hydroxylated m-ZrO2(-111) with 4.5 bridging OH/nm², reaction O-H* + Hf(NMe2)4 → O-Hf(NMe2)3* + HNMe2 (Hf(NMe2)4 = tetrakis(dimethylamido)hafnium) at a full inhibitor layer of butanal (bound by butanal + H* → C4H9O*; 3.0 per nm²), 1.33 nm² surface unit cell
functional: ωB97M-V//r2SCAN+rVV10
remark: not checked against measurements; an unconfirmed saddle
apparent barrier (transition state vs. separated reactants): 0.19 eV
activation barrier from the adsorbed state: 1.10 eV
shift of the transition-state energy by the inhibitor, inhibited less uninhibited surface, each at its best site: 2.82 eV